DFT results

Within WC, V12FeCoNi2 in Fm-3 (remark: doubtful: it includes the strain energy of another functional's geometry) is found to have an energy of mixing ΔE_mix (reference states: V6CoNi and V6FeNi, both in space group Pm-3) of -2.460 meV per atom.